* TiSnSi8C10 in R3m: r2SCAN+rVV10+SOC (remark: doubtful: the cell and its end members may not have kept one structure) energy relative to the composition-weighted average of SnSi₄C₅ and TiSi₄C₅ in their R3m forms 3.844 meV per atom